Computed values

When rhombohedral ZnSiN2 (space group R3m) is calculated with r²SCAN+rVV10, the hole mass (harmonic mean over directions) is 0.677 m_e.